Calculated properties

Compound	Symmetry	Functional	Remark	Result
Ca5MgAg4	P4/mmm	r²SCAN	metallic, and in good metals electrons carry most of the heat	bulk/shear modulus ratio 2.50; longitudinal sound velocity v_L 3.64 km/s; shear-wave speed c_s 1.86 km/s; Debye sound velocity v_D 2.08 km/s; Debye temperature 208 K; lower limit of lattice thermal conductivity 0.46 W/(m·K)
BaPd4Si12	Im-3	r²SCAN	-	color coordinate L* 79; CIE a* 0.00; CIELAB b* 0.00; C* 0.00
K2BaOsO4	I-4m2, tetragonal	r²SCAN	-	valence band effective density of states N_v at 300 K 1.3e+21 cm⁻³; spacing between the uppermost valence band and the next one of like spin 0.00 eV; energy separation between the spin-up and spin-down valence-band maxima 1.36 eV
Hf2Rh3Pt3	Pmmm	r²SCAN	-	λ at the reflectance dip 560 nm; minimum reflectance of the dip 46 %
VCr2B2	P4/mbm, tetragonal	r²SCAN	-	real dielectric function ε_1(633 nm) 4.7; dielectric loss factor ε″ at 633 nm wavelength 27
Ag5Zn3	Cmmm, orthorhombic	r²SCAN	-	ω_p 8.39 eV; √⟨v_F²⟩ 12.9 ×10⁵ m/s; ρ_0λ product 9.36 ×10⁻¹⁶ Ω m²; lowest Drude plasma frequency 7.67 eV; largest principal plasma frequency 9.04 eV; ρ_0λ along the best axis 8.18 ×10⁻¹⁶ Ω m²
Ba2NiSi3	Fmmm, orthorhombic	r²SCAN	-	λ at the reflectance dip 580 nm; minimum reflectance of the dip 31 %
CaTeSe2	P4/mmm, tetragonal	r2SCAN+rVV10	-	ε_2 at 3 eV excluding the intraband (Drude) term 1.1; ε_2 at 5 eV excluding the intraband (Drude) term 2.9